Calculated properties

PtBaSi [P2₁3, cubic] by HSE06 + SOC → thermoelectric power of the undoped crystal at 300 K with density-of-states scattering -4 uV/K, thermoelectric power of the undoped crystal at 600 K with density-of-states scattering -12 uV/K, thermoelectric power of the undoped crystal at 900 K with density-of-states scattering -22 uV/K
α′-InAg₃ [Pm3̄m, cubic] by DFT-r2SCAN → mean vibrational wavenumber of the Ag sublattice 93 cm^-1, mean vibrational wavenumber of the In sublattice 100 cm^-1
Cs2Li14Pb3O14 [Immm] by DFT-r2SCAN → √⟨u²⟩ per Cartesian component for Cs at 298 K 0.113 Å, √⟨u²⟩ per Cartesian component for Li at 298 K 0.110 Å, √⟨u²⟩ per Cartesian component for Pb at 298 K 0.065 Å, √⟨u²⟩ per Cartesian component for O at 298 K 0.086 Å
Ru₃YSi₂ [P6/mmm, hexagonal] by DFT-r2SCAN → wavenumber of the most intense Raman band 302 cm^-1
Nb₇LaO₁₂ [P2₁/c, monoclinic], electron carriers by DFT-HSE06 → maximum S²σ/τ at 300 K 5.2 ×10¹⁰ W/(m K² s), maximum S²σ/τ at 600 K 6.7 ×10¹⁰ W/(m K² s), maximum S²σ/τ at 900 K 7.2 ×10¹⁰ W/(m K² s)
CdZn3Se4 [Amm2] by r2SCAN+rVV10 and r2SCAN → elastic tensor component C11 101 GPa, elastic tensor component C12 33.9 GPa, elastic tensor component C13 52.7 GPa, elastic tensor component C22 104 GPa, elastic tensor component C23 54.7 GPa, elastic tensor component C33 83.6 GPa
SnAg₂BaS₄ [I222, orthorhombic] by DFT-r2SCAN (remark: signs depend on the cell's orientation) → lattice-mediated part of the Pockels coefficient r41 4.13 pm/V, lattice-mediated part of the Pockels coefficient r52 3.34 pm/V, lattice-mediated part of the Pockels coefficient r63 1.71 pm/V
B₈O [Pm, monoclinic] by DFT-r2SCAN → phonon cutoff frequency 1176 cm^-1, frequency of the highest longitudinal optical (LO) mode at the Γ point 1168 cm^-1, ⟨ωph⟩ 740 cm^-1, Debye temperature from the first moment of the phonon density of states 1420 K, largest frequency gap in the phonon band structure 72 cm^-1, zero-point vibrational energy 137.6 meV atom⁻¹
scandium dihydrogen phosphate [R3c, rhombohedral] by DFT-r2SCAN (remark: without LO-TO splitting) → highest-frequency Γ mode without LO–TO splitting 3494 cm^-1
TaAlSr₄O₈ [Cmmm, orthorhombic] by DFT-r2SCAN → average on-site force constant of Sr 124 N/m, average on-site force constant of Al 281 N/m, average on-site force constant of Ta 567 N/m, average on-site force constant of O 189 N/m
AgAsO₄ [C2/c, monoclinic], evaluated at temperature T = 600 K by DFT-r2SCAN → median vg (heat carriers, highest-κ direction) 2.2 km/s, median phonon lifetime (heat-carrying modes, κ_max direction) 7.3 ps
vanadium(IV) oxide [P1̄, triclinic] by r2SCAN+U → phonon free energy at 50 K 75 meV atom⁻¹, phonon free energy at 100 K 74 meV atom⁻¹, phonon free energy at 200 K 67 meV atom⁻¹, phonon free energy at 298 K 54 meV atom⁻¹, phonon free energy at 600 K -21 meV atom⁻¹, phonon free energy at 1000 K -176 meV atom⁻¹